Computed values

Crystal  System  Functional  Remark  Result
BH overlayer on Ir(100)  A = 1.19 nm²  RPBE//rev-vdW-DF2  -  adlayer formation energy per adsorbate at 0.8/nm², with gaseous BH$_{3}$ and H$_{2}$ as reference states -2.34 eV; adlayer formation energy per adsorbate at 2.5/nm², with gaseous BH$_{3}$ and H$_{2}$ as reference states -2.35 eV; adlayer formation energy per adsorbate at 5.0/nm², with gaseous BH$_{3}$ and H$_{2}$ as reference states -2.35 eV; adlayer formation energy per adsorbate at 7.6/nm², with gaseous BH$_{3}$ and H$_{2}$ as reference states -2.26 eV; adlayer formation energy per adsorbate at 10.1/nm², with gaseous BH$_{3}$ and H$_{2}$ as reference states -2.09 eV; adlayer formation energy per adsorbate at 13.4/nm², with gaseous BH$_{3}$ and H$_{2}$ as reference states -1.94 eV
atomic Si overlayer on θ-CuAl$_{2}$(101), Al/Cu-terminated  A = 1.41 nm²  optB88-vdW//rev-vdW-DF2  not checked against measurements; lies above a mixture of thinner and denser layers in rev-vdW-DF2  adlayer formation energy per adsorbate at 10.7/nm², with gaseous SiH$_{4}$ and H$_{2}$ as reference states 0.08 eV